First-principles data

When N impurity at the fcc-Cu Σ13(431)[-111] STGB (one solute atom per 0.98 nm²) is calculated with RPBE (remark: the same calculation in r2SCAN missed its lab check), the segregation energy at the most stable site, relative to an interstitial site in bulk Cu (negative = favorable segregation) is -0.55 eV.